First-principles data

When anticotunnite Li2O(0 0 1) surface (d_slab = 5.8 Å) is calculated with PET-OMAD-S (machine-learned potential), the E_surf is 0.6 J m-2.
We ran DFT (r2SCAN) on CaZnPb(10-10) surface (No. 186) (d_slab = 12.2 Å) and found that its E_surf is 1.1 J m-2.
We ran optB88-vdW on LuOBr (No. 166) (remark: doubtful: the cell isn't fully relaxed) and found that its harmonic mean of the directional hole effective masses is 1.690 mₑ.
We ran DFT-PBEsol on a neutral Si vacancy in Cu2In2SiS6 (Cc) (44-atom cell, from the pure elements) and found that its formation energy is 3.1 eV.